When ordered PbS0.5Te0.5 (space group C2/m, no. 12) is calculated with r2SCAN meta-GGA, the calculated band gap is 0.78 eV.
We ran DFT (PBE) on InCu7O4 (space group C2/m, no. 12) and found that its calculated band gap is 0.33 eV.
We ran HSE06@PBE on ZnSiN2 (space group P3m1, no. 156) (under biaxial strain of -0.75% in the (0001) plane) and found that its calculated band gap is 2.30 eV.
We ran r2SCAN meta-GGA on Hf5NbC6 (space group C2/m, no. 12) (under biaxial strain of -2% in the (001) plane) and found that its calculated band gap is 0.00 eV.
When ordered Hf0.25Zr0.75C (space group P-43m, no. 215) is calculated with PBE0@PBE, the calculated band gap is 1.13 eV.
We ran r2SCAN meta-GGA on TiMo (space group Cmmm, no. 65) (applied [100]–[010] shear of +3.38%) and found that its calculated band gap is 0.00 eV.
We ran DFT (PBEsol) on TaVCN (space group P31m, no. 157) (+1.5% [11-20] uniaxial strain, lateral dimensions fixed) and found that its calculated band gap is 0.00 eV.
When Fe2Co3Au3 (space group P-4m2, no. 115) (using the Fe2Co3Cu3 cell parameters) is calculated with DFT (PBEsol), the calculated band gap is 0.00 eV.
When BaPt5 (space group P6/mmm) is calculated with DFT (PBE), the calculated band gap is 0.00 eV.
When Ga2Al2As3Bi (space group Pm, no. 6) (+3% biaxial strain in (001), no Poisson relaxation) is calculated with HSEsol (remark: doubtful: the step to a band edge, which was taken from another method's bands, may not hold here), the calculated band gap is 0.00 eV.
When double perovskite Ba2LuNbO6 is calculated with HSEsol, the calculated band gap is 4.33 eV.
When ordered W0.5Mo0.5O3 (space group P21, no. 4) is calculated with r2SCAN meta-GGA, the calculated band gap is 1.77 eV.
We ran HSE06 hybrid DFT on HfCrN2 (space group P-6m2, no. 187) and found that its calculated band gap is 0.00 eV.
When MgAgCu (space group Imma, no. 74) (-2% strain applied along the [010] axis) is calculated with PW91, the calculated band gap is 0.00 eV.
When Na2FI (space group R-3m, no. 166) is calculated with AM05, the calculated band gap is 1.92 eV.
When ZnBi2SiO6 (space group R3) is calculated with HSEsol, the calculated band gap is 4.08 eV.